Calculated properties

| Crystal | Symmetry | Case | Theory | Remark | Result |
|---|---|---|---|---|---|
| ZrSi2 | Cmcm | silicon-on-zirconium-site plus zirconium monovacancy pair | PBEsol + transition-state theory with r2SCAN vibrations | the same calculation in r2SCAN missed its lab check on diffusion in compounds; a lower path may exist | log10 of the defect's own diffusion coefficient in cm²/s at 300 °C (along a) -29.1 |
| V_Si on CaSi(010) (CrB prototype, Ca termination) | - | bulk-truncated surface, most stable termination | RPBE + transition-state theory with r2SCAN vibrations | the same calculation in r2SCAN missed its lab check on pure metals' adatoms; uses lower magnetic states in which it wasn't relaxed | log10 of the defect's own diffusion coefficient in cm²/s at 300 °C (across [001]) -25.0; log10 of the surface mass-transport diffusivity δD in cm³/s at 100 °C (across [001], stoichiometric crystal) -59.5; log10 of the surface mass-transport diffusivity δD in cm³/s at 300 °C (across [001], stoichiometric crystal) -41.4; log10 of the surface mass-transport diffusivity δD in cm³/s at 400 °C (across [001], stoichiometric crystal) -36.3 |
| LuSi | Cmcm | Lu-Si divacancy | PBEsol + transition-state theory with r2SCAN vibrations | the same calculation in r2SCAN missed its lab check on diffusion in compounds | log10 of the defect's own diffusion coefficient in cm²/s at 300 °C (along c) -12.3 |
| the Li adatom on Al/Li-terminated L12 Al3Li(110) | - | top atoms shifted to the lowest form found in the cut's own cell | RPBE + transition-state theory with r2SCAN vibrations | the same calculation in r2SCAN missed its lab check on pure metals' adatoms; this form of the face wouldn't be stable in equilibrium | log10 of the defect's own diffusion coefficient in cm²/s at 300 °C (across [001]) -6.0 |
| Al vacancy on the Al-terminated (11-1) surface of C2/m CuAl | - | topmost atoms moved to the most stable positions found in the ideal cut's cell, axes with β = 125° | PBEsol + transition-state theory with r2SCAN vibrations | the same calculation in r2SCAN missed its lab check on pure metals' adatoms; this form of the face wouldn't be stable in equilibrium; the path runs obliquely to this direction | log10 of the defect's own diffusion coefficient in cm²/s at 300 °C (along [1-10]) -9.9; log10 of the surface mass-transport diffusivity δD in cm³/s at 100 °C (along [1-10], stoichiometric crystal) -25.5; log10 of the surface mass-transport diffusivity δD in cm³/s at 300 °C (along [1-10], stoichiometric crystal) -20.4; log10 of the surface mass-transport diffusivity δD in cm³/s at 400 °C (along [1-10], stoichiometric crystal) -19.0 |
| OsAl | Pm-3m | aluminum self-interstitial | RPBE + transition-state theory with r2SCAN vibrations | the same calculation in r2SCAN missed its lab check on diffusion in compounds; a lower path may exist; uses lower magnetic states in which it wasn't relaxed | log10 of the defect's own diffusion coefficient in cm²/s at 300 °C -5.7 |
| TiSi | Pnma | silicon vacancy | r2SCAN + transition-state theory with r2SCAN vibrations | this method missed its lab check on diffusion in compounds; uses lower magnetic states in which it wasn't relaxed | log10 of the defect's own diffusion coefficient in cm²/s at 300 °C (along a) -26.3 |
| the Al adatom on Al/Ni-terminated CsCl-type NiAl(211) | - | ideal cut | r2SCAN + transition-state theory with r2SCAN vibrations | this method missed its lab check on pure metals' adatoms | log10 of the defect's own diffusion coefficient in cm²/s at 300 °C (across [01-1]) -10.2; log10 of the surface mass-transport diffusivity δD in cm³/s at 100 °C (across [01-1], stoichiometric crystal) -25.4; log10 of the surface mass-transport diffusivity δD in cm³/s at 300 °C (across [01-1], stoichiometric crystal) -19.9; log10 of the surface mass-transport diffusivity δD in cm³/s at 400 °C (across [01-1], stoichiometric crystal) -18.4 |
| single Al adatom on the La-terminated (331) surface of C15-Al2La | - | bulk-truncated surface, most stable termination | PBEsol + transition-state theory with r2SCAN vibrations | the same calculation in r2SCAN missed its lab check on pure metals' adatoms; this ideal face wouldn't be stable in equilibrium | log10 of the defect's own diffusion coefficient in cm²/s at 300 °C (along [-110]) -12.1 |
| Al3Ir | P6_3/mmc | aluminum self-interstitial | RPBE + transition-state theory with r2SCAN vibrations | the same calculation in r2SCAN missed its lab check on diffusion in compounds; may depend on the cell's size; may not be converged with the cell's size; the crystal distorts easily, so it may depend on the cell | log10 of the defect's own diffusion coefficient in cm²/s at 300 °C (in the basal plane) -9.9 |
| AuAl2 | Fm-3m | aluminum vacancy | PBEsol + transition-state theory with r2SCAN vibrations | the same calculation in r2SCAN missed its lab check on diffusion in compounds | log10 of the defect's own diffusion coefficient in cm²/s at 300 °C -9.8 |
| Ni2Si | Pnma | Ni vacancy | PBEsol + transition-state theory with r2SCAN vibrations | the same calculation in r2SCAN missed its lab check on diffusion in compounds | log10 of the defect's own diffusion coefficient in cm²/s at 300 °C (along b) -11.2 |
| extra Ru atom adsorbed on the terminating Ru/Si layer of CsCl-type RuSi(211) | - | bulk-terminated surface | PBEsol + transition-state theory with r2SCAN vibrations | the same calculation in r2SCAN missed its lab check on pure metals' adatoms; its lowest form is Ru on Si's site plus Si adatom; uses lower magnetic states in which it wasn't relaxed; this ideal face wouldn't be stable in equilibrium | log10 of the defect's own diffusion coefficient in cm²/s at 300 °C (along [01-1]) -17.9; log10 of the surface mass-transport diffusivity δD in cm³/s at 100 °C (along [01-1], stoichiometric crystal) -61.9; log10 of the surface mass-transport diffusivity δD in cm³/s at 300 °C (along [01-1], stoichiometric crystal) -43.6; log10 of the surface mass-transport diffusivity δD in cm³/s at 400 °C (along [01-1], stoichiometric crystal) -38.5 |
| the Al adatom on fcc Al(311) | - | ideal cut | PBEsol + transition-state theory with r2SCAN vibrations | the same calculation in r2SCAN missed its lab check; a lower path may exist; no saddle was resolved above the path's highest minimum; the saddle point is unconfirmed | log10 of the defect's own diffusion coefficient in cm²/s at 300 °C (across [0-11]) -7.9; log10 of the surface mass-transport diffusivity δD in cm³/s at 100 °C (across [0-11]) -22.8; log10 of the surface mass-transport diffusivity δD in cm³/s at 300 °C (across [0-11]) -18.2; log10 of the surface mass-transport diffusivity δD in cm³/s at 400 °C (across [0-11]) -16.9 |
| Al vacancy on Al-terminated L12 Al3Sc(210) | - | bulk-truncated surface, most stable termination | RPBE + transition-state theory with r2SCAN vibrations | the same calculation in r2SCAN missed its lab check on pure metals' adatoms; its lowest form is 2 × Al vacancy plus Al adatom; a lower form of the defect may exist; uses lower magnetic states in which it wasn't relaxed; this ideal face wouldn't be stable in equilibrium | log10 of the defect's own diffusion coefficient in cm²/s at 300 °C (along [001]) -6.4 |
| ZrAl | Cmcm | V_Zr–V_Al complex | r2SCAN + transition-state theory with r2SCAN vibrations | this method missed its lab check on diffusion in compounds; a lower path may exist; uses lower magnetic states in which it wasn't relaxed | log10 of the defect's own diffusion coefficient in cm²/s at 300 °C (along b) -20.0 |
| Si vacancy on Ni/Si-terminated fluorite NiSi2(331) | - | bulk-truncated surface, most stable termination | PBEsol + transition-state theory with r2SCAN vibrations | the same calculation in r2SCAN missed its lab check on pure metals' adatoms; this ideal face wouldn't be stable in equilibrium | log10 of the defect's own diffusion coefficient in cm²/s at 300 °C (across [-110]) -14.3 |
| Al3Ti | I4/mmm | titanium self-interstitial, D0_22 structure | PBEsol + transition-state theory with r2SCAN vibrations | the same calculation in r2SCAN missed its lab check on diffusion in compounds; its lowest form is Ti on Al's site plus Al interstitial | log10 of the defect's own diffusion coefficient in cm²/s at 300 °C (along c) -17.5 |
| HfSi2 | Cmcm | silicon vacancy | PBEsol + transition-state theory with r2SCAN vibrations | the same calculation in r2SCAN missed its lab check on diffusion in compounds | log10 of the defect's own diffusion coefficient in cm²/s at 300 °C (along c) -5.9 |
| Al2Y | Fd-3m | interstitial Al | RPBE + transition-state theory with r2SCAN vibrations | the same calculation in r2SCAN missed its lab check on diffusion in compounds | log10 of the defect's own diffusion coefficient in cm²/s at 300 °C -4.3 |
| IrSi | Pnma | iridium-on-silicon-site plus silicon monovacancy pair | RPBE + transition-state theory with r2SCAN vibrations | the same calculation in r2SCAN missed its lab check on diffusion in compounds; the perfect crystal would probably distort at 0 K; the crystal distorts easily, so it may depend on the cell | log10 of the defect's own diffusion coefficient in cm²/s at 300 °C (along b) -9.4 |
| CuAl2 | I4/mcm | Cu on Al's site paired with one Al vacancy | RPBE + transition-state theory with r2SCAN vibrations | the same calculation in r2SCAN missed its lab check on diffusion in compounds; a lower path may exist | log10 of the defect's own diffusion coefficient in cm²/s at 300 °C (in the basal plane) -8.5 |
| RhSi | P2_13 | silicon self-interstitial | r2SCAN + transition-state theory with r2SCAN vibrations | this method missed its lab check on diffusion in compounds; its lowest form is Si on Rh's site plus Rh interstitial | log10 of the defect's own diffusion coefficient in cm²/s at 300 °C -7.4 |
| ScSi | Cmcm | silicon vacancy | PBEsol + transition-state theory with r2SCAN vibrations | the same calculation in r2SCAN missed its lab check on diffusion in compounds; a lower path may exist | log10 of the defect's own diffusion coefficient in cm²/s at 300 °C (along b) -35.2 |
| the Al adatom on Ca-terminated C15 Al2Ca(311) | - | ideal cut, lowest-energy termination | RPBE + transition-state theory with r2SCAN vibrations | the same calculation in r2SCAN missed its lab check on pure metals' adatoms; a lower path may exist; this ideal face wouldn't be stable in equilibrium | log10 of the defect's own diffusion coefficient in cm²/s at 300 °C (across [0-11]) -11.7 |
| TiSi2 | Cmcm | V_Ti–V_Si complex | PBEsol + transition-state theory with r2SCAN vibrations | the same calculation in r2SCAN missed its lab check on diffusion in compounds; a lower path may exist | log10 of the defect's own diffusion coefficient in cm²/s at 300 °C (along a) -20.2 |
| Pd2Si | P-62m | silicon-on-palladium-site plus palladium monovacancy pair | PBEsol + transition-state theory with r2SCAN vibrations | the same calculation in r2SCAN missed its lab check on diffusion in compounds; its lowest form is 2 × Pd vacancy plus Si interstitial; the vibrations may not be converged with the k-points; a lower path may exist; may depend on the cell's size; the crystal distorts easily, so it may depend on the cell; may be far off, as the crystal is nearly unstable | log10 of the defect's own diffusion coefficient in cm²/s at 300 °C (along c) -12.6 |
| Au adatom on the mixed Al–Au termination of P21/m AuAl(10-1) | - | ideally cut slab, termination of lowest surface energy, bulk cell with β = 92° | PBEsol + transition-state theory with r2SCAN vibrations | the same calculation in r2SCAN missed its lab check on pure metals' adatoms; a lower path may exist; may depend on the cell's size; this ideal face wouldn't be stable in equilibrium | log10 of the defect's own diffusion coefficient in cm²/s at 300 °C (across [010]) -7.1 |
| ZrSi | Cmcm | zirconium-on-silicon-site plus silicon monovacancy pair | PBEsol + transition-state theory with r2SCAN vibrations | the same calculation in r2SCAN missed its lab check on diffusion in compounds | log10 of the defect's own diffusion coefficient in cm²/s at 300 °C (along c) -23.5 |
| the Si vacancy on Si/Ta-terminated CuAl2-type Ta2Si(110) | - | ideal cut, lowest-energy termination | r2SCAN + transition-state theory with r2SCAN vibrations | this method missed its lab check on pure metals' adatoms; its lowest form is Ta vacancy plus Ta on Si's site; this ideal face wouldn't be stable in equilibrium | log10 of the defect's own diffusion coefficient in cm²/s at 300 °C (along [001]) -9.9; log10 of the surface mass-transport diffusivity δD in cm³/s at 100 °C (along [001], stoichiometric crystal) -40.6; log10 of the surface mass-transport diffusivity δD in cm³/s at 300 °C (along [001], stoichiometric crystal) -29.9; log10 of the surface mass-transport diffusivity δD in cm³/s at 400 °C (along [001], stoichiometric crystal) -26.9 |
| Mo self-adatom on the (321) face of BCC Mo | - | bulk-terminated surface | r2SCAN + transition-state theory with r2SCAN vibrations | this method missed its lab check | log10 of the defect's own diffusion coefficient in cm²/s at 300 °C (along [-111]) -8.1; log10 of the surface mass-transport diffusivity δD in cm³/s at 100 °C (along [-111]) -27.1; log10 of the surface mass-transport diffusivity δD in cm³/s at 300 °C (along [-111]) -21.0; log10 of the surface mass-transport diffusivity δD in cm³/s at 400 °C (along [-111]) -19.3 |
| Zr4Al3 | P6/mmm | aluminum self-interstitial | RPBE + transition-state theory with r2SCAN vibrations | the same calculation in r2SCAN missed its lab check on diffusion in compounds; a lower path may exist | log10 of the defect's own diffusion coefficient in cm²/s at 300 °C (along c) -10.3 |